{"compound": "elementary step (CH3)3CNH2* ⟶ CH3C(CH2)(CH3)NH2* + H* on a Rh(111) surface precovered with hexafluoroacetylacetonate at 1.3 nm⁻²", "system": "1.57 nm² cell, hfac: hexafluoroacetylacetonate", "method": "harmonic transition-state theory on r2SCAN+rVV10//rev-vdW-DF2", "remark": "the same calculation in rev-vdW-DF2 missed its lab check on clean surfaces' barriers; the slab's lower magnetic state isn't used; may be too fast, as any rise to the separated fragments isn't counted", "log10 of the forward rate constant in s⁻¹ (200 °C)": 7.8, "log10 of the forward rate constant in s⁻¹ (300 °C)": 8.7, "log10 of the forward rate constant in s⁻¹ (400 °C)": 9.4}
{"compound": "the reaction MoCl5* → MoCl4* + Cl* on Mo/Si-terminated tetragonal MoSi2(110)", "method": "harmonic transition-state theory on optB88-vdW//rev-vdW-DF2", "remark": "the same calculation in rev-vdW-DF2 missed its lab check on barriers", "log10 of the forward rate constant in s⁻¹ (200 °C)": 8.8, "log10 of the forward rate constant in s⁻¹ (300 °C)": 9.6, "log10 of the forward rate constant in s⁻¹ (400 °C)": 10.1, "log10 of the backward rate constant in s⁻¹ (300 °C, per site at unit coverages)": 4.1, "log10 of the reaction probability per collision from the gas (300 °C)": 0.0}
{"compound": "elementary step Ir(acac)(CO)2* → Ir(CO)2* + acac* on Ir(211) predosed with Si to 2.2 per nm²", "system": "1.82 nm² cell, acac: acetylacetonate", "method": "harmonic transition-state theory on r2SCAN+rVV10//rev-vdW-DF2", "remark": "the same calculation in rev-vdW-DF2 missed its lab check on clean surfaces' barriers; the saddle has no imaginary mode on a rigid slab; may be too fast, as any rise to the separated fragments isn't counted", "log10 of the forward rate constant in s⁻¹ (200 °C)": 6.9, "log10 of the forward rate constant in s⁻¹ (300 °C)": 8.2, "log10 of the forward rate constant in s⁻¹ (400 °C)": 9.2, "log10 of the reaction probability per collision from the gas (300 °C)": 0.0}
{"compound": "CH3O* → HCHO* + H* on the Al-terminated NiAl(100) surface", "method": "harmonic transition-state theory on r2SCAN+rVV10//rev-vdW-DF2", "remark": "the same calculation in rev-vdW-DF2 missed its lab check on barriers", "log10 of the forward rate constant in s⁻¹ (200 °C)": -0.8, "log10 of the forward rate constant in s⁻¹ (300 °C)": 1.5, "log10 of the forward rate constant in s⁻¹ (400 °C)": 3.1, "log10 of the backward rate constant in s⁻¹ (300 °C, per site at unit coverages)": 0.1}
{"compound": "formation of CHOH* and O* from HCOOH* on the Ru(0001) slab with Cp preadsorbed at a surface density of 1.9 nm⁻²", "system": "1.59 nm² cell", "method": "harmonic transition-state theory on r2SCAN+rVV10//rev-vdW-DF2", "remark": "the same calculation in rev-vdW-DF2 missed its lab check on clean surfaces' barriers", "log10 of the forward rate constant in s⁻¹ (200 °C)": 4.9, "log10 of the forward rate constant in s⁻¹ (300 °C)": 6.2, "log10 of the forward rate constant in s⁻¹ (400 °C)": 7.1}
{"compound": "the reaction SiF3I* → SiF2I* + F* on Si-terminated HfSi(210) (axes b < c < a)", "method": "harmonic transition-state theory on optB88-vdW//rev-vdW-DF2", "remark": "the same calculation in rev-vdW-DF2 missed its lab check on barriers; only an estimate, as no saddle converged", "log10 of the forward rate constant in s⁻¹ (200 °C)": 7.2, "log10 of the forward rate constant in s⁻¹ (300 °C)": 8.0, "log10 of the forward rate constant in s⁻¹ (400 °C)": 8.5, "log10 of the backward rate constant in s⁻¹ (300 °C, per site at unit coverages)": -5.4, "log10 of the reaction probability per collision from the gas (300 °C)": -1.9}
{"compound": "surface reaction HCOOH(ads) + F(ads) → HCOO(ads) + HF(ads) on Mo(321) bearing 10.8 preadsorbed F per nm²", "system": "1.11 nm² cell", "method": "harmonic transition-state theory on r2SCAN+rVV10//rev-vdW-DF2", "remark": "the same calculation in rev-vdW-DF2 missed its lab check on clean surfaces' barriers", "log10 of the forward rate constant in s⁻¹ (200 °C, per site at unit coverages)": 5.7, "log10 of the forward rate constant in s⁻¹ (300 °C, per site at unit coverages)": 6.8, "log10 of the forward rate constant in s⁻¹ (400 °C, per site at unit coverages)": 7.5, "log10 of the backward rate constant in s⁻¹ (300 °C, per site at unit coverages)": 7.4}
{"compound": "surface reaction NH3(ads) + O(ads) → NH2(ads) + OH(ads) on Pt(111)", "method": "harmonic transition-state theory on optB88-vdW//rev-vdW-DF2", "remark": "the same calculation in rev-vdW-DF2 missed its lab check on barriers; the saddle is mainly another motion than the bond's breaking", "log10 of the forward rate constant in s⁻¹ (200 °C, per site at unit coverages)": -5.2, "log10 of the forward rate constant in s⁻¹ (300 °C, per site at unit coverages)": -1.9, "log10 of the forward rate constant in s⁻¹ (400 °C, per site at unit coverages)": 0.4, "log10 of the backward rate constant in s⁻¹ (300 °C, per site at unit coverages)": 4.2}
{"compound": "decomposition of adsorbed Al(CH3)F to adsorbed AlF and adsorbed CH3 on Al/Ru-terminated RuAl(110)", "method": "harmonic transition-state theory on rev-vdW-DF2", "remark": "this method missed its lab check on barriers; no saddle, as the path falls straight to the products", "log10 of the forward rate constant in s⁻¹ (200 °C)": 12.3, "log10 of the forward rate constant in s⁻¹ (300 °C)": 12.3, "log10 of the forward rate constant in s⁻¹ (400 °C)": 12.3, "log10 of the backward rate constant in s⁻¹ (300 °C, per site at unit coverages)": 10.3}
{"compound": "decomposition of adsorbed Hf(HF)NF to adsorbed HfNF and adsorbed HF on Hf/N-terminated HfN(100)", "method": "harmonic transition-state theory on RPBE//rev-vdW-DF2", "remark": "freeing the products takes more than this barrier; a reactant or product has no intact minimum", "log10 of the forward rate constant in s⁻¹ (200 °C)": 9.9, "log10 of the forward rate constant in s⁻¹ (300 °C)": 10.5, "log10 of the forward rate constant in s⁻¹ (400 °C)": 10.9}
{"compound": "C2H4* → CH2CH* + H* on the Al-terminated Ni2Al3(10-11) surface", "method": "harmonic transition-state theory on RPBE//rev-vdW-DF2", "log10 of the forward rate constant in s⁻¹ (200 °C)": -0.7, "log10 of the forward rate constant in s⁻¹ (300 °C)": 1.7, "log10 of the forward rate constant in s⁻¹ (400 °C)": 3.4, "log10 of the backward rate constant in s⁻¹ (300 °C, per site at unit coverages)": 5.7, "log10 of the reaction probability per collision from the gas (300 °C)": -5.0}
{"compound": "the reaction Ni(iPr-amd)* → Ni* + iPr-amd* on Ni/Si-terminated NiSi(010) (axes b < a < c)", "system": "iPr-amd: N,N'-diisopropylacetamidinate", "method": "harmonic transition-state theory on optB88-vdW//rev-vdW-DF2", "remark": "the same calculation in rev-vdW-DF2 missed its lab check on barriers", "log10 of the forward rate constant in s⁻¹ (200 °C)": 3.7, "log10 of the forward rate constant in s⁻¹ (300 °C)": 5.3, "log10 of the forward rate constant in s⁻¹ (400 °C)": 6.4, "log10 of the backward rate constant in s⁻¹ (300 °C, per site at unit coverages)": 4.2}
{"compound": "AlI2* + CuI* -> AlI3* + Cu* on Al/Cu-terminated η2 CuAl (001) (lattice parameters b < c < a)", "method": "harmonic transition-state theory on optB88-vdW//rev-vdW-DF2", "remark": "the same calculation in rev-vdW-DF2 missed its lab check on barriers; a lower path, on which other bonds change too, may exist", "log10 of the forward rate constant in s⁻¹ (200 °C, per site at unit coverages)": 4.0, "log10 of the forward rate constant in s⁻¹ (300 °C, per site at unit coverages)": 5.5, "log10 of the forward rate constant in s⁻¹ (400 °C, per site at unit coverages)": 6.5, "log10 of the backward rate constant in s⁻¹ (300 °C, per site at unit coverages)": 8.3}
{"compound": "reaction CH3* → CH2* + H* on Al-terminated Al3Ta(110) precovered with 8.6 CH3 per nm²", "system": "1.4 nm² cell", "method": "harmonic transition-state theory on optB88-vdW//rev-vdW-DF2", "remark": "the same calculation in rev-vdW-DF2 missed its lab check on clean surfaces' barriers; the layer has a lower arrangement that the search missed; the layer rearranges into a higher form than its reference, and a lower one may exist; a lower path, on which other bonds change too, may exist; the barrier may be too low, as DFT didn't follow the whole path", "log10 of the forward rate constant in s⁻¹ (200 °C)": 5.1, "log10 of the forward rate constant in s⁻¹ (300 °C)": 6.5, "log10 of the forward rate constant in s⁻¹ (400 °C)": 7.4}
{"compound": "reaction Cu(CH3)* + H* → Cu* + CH4* on Al/Cu-terminated θ-CuAl2(101)", "method": "harmonic transition-state theory on rev-vdW-DF2", "remark": "this method missed its lab check on barriers", "log10 of the forward rate constant in s⁻¹ (200 °C, per site at unit coverages)": 1.5, "log10 of the forward rate constant in s⁻¹ (300 °C, per site at unit coverages)": 3.7, "log10 of the forward rate constant in s⁻¹ (400 °C, per site at unit coverages)": 5.2, "log10 of the backward rate constant in s⁻¹ (300 °C, per site at unit coverages)": -1.7}
{"compound": "reaction Me-amd* → CH3CNCH3* + CH3N* on Co/Si-terminated CoSi2(110)", "system": "Me-amd: N,N'-dimethylacetamidinate", "method": "harmonic transition-state theory on rev-vdW-DF2", "remark": "this method missed its lab check on barriers", "log10 of the forward rate constant in s⁻¹ (200 °C)": 5.5, "log10 of the forward rate constant in s⁻¹ (300 °C)": 6.7, "log10 of the forward rate constant in s⁻¹ (400 °C)": 7.5, "log10 of the backward rate constant in s⁻¹ (300 °C, per site at unit coverages)": -0.5}